Simulation summary

rammelsbergite (nickel diarsenide) [Pnnm], (010) facet, d$_{slab}$ = 14.4 Å by GGA-PBEsol → mean distance to the nearest neighbour 2.312 Å, distance between the film's outermost nuclei 13.06 Å, shortest distance between two atoms 2.272 Å
PbSrBr$_{2}$I$_{2}$ [C2/m], freestanding sheet, 1-layer by PBE+D3(BJ) → mean distance to the nearest neighbour 3.118 Å, height between the outermost atoms 3.863 Å, lattice constant a 4.564 Å, lattice constant b 7.865 Å
tungsten phosphide(11$\bar{2}$0) surface [P$\bar{6}$m2], d$_{slab}$ = 11.2 Å by GGA-PBEsol → mean distance to the nearest neighbour 2.424 Å, distance between the film's outermost nuclei 10.04 Å, shortest distance between two atoms 2.364 Å
TiPbBr$_{6}$ [R3], freestanding sheet, 2-layer by PBE+D3(BJ) → mean distance to the nearest neighbour 2.585 Å, height between the outermost atoms 8.946 Å, mean spacing of the layers 5.927 Å
BiRb$_{3}$(0001) surface [P6$_{3}$/mmc], d$_{slab}$ = 5.8 Å by GGA-PBE → mean distance to the nearest neighbour 3.868 Å, distance between the film's outermost nuclei 3.962 Å, shortest distance between two atoms 3.774 Å
ZrCuSiAs [P4/nmm], (100) surface, 9.1 Å film by GGA-PBEsol → mean distance to the nearest neighbour 2.514 Å, distance between the film's outermost nuclei 7.701 Å, shortest distance between two atoms 2.375 Å
Cu2InGaO4 [P-3m1], (11-20) surface, 6.4 Å film by GGA-PBE → mean distance to the nearest neighbour 1.889 Å, distance between the film's outermost nuclei 5.179 Å, shortest distance between two atoms 1.848 Å
AlCuAg$_{2}$(010) surface [Cm], d$_{slab}$ = 4.4 Å by r²SCAN → mean distance to the nearest neighbour 2.612 Å, distance between the film's outermost nuclei 3.005 Å, shortest distance between two atoms 2.535 Å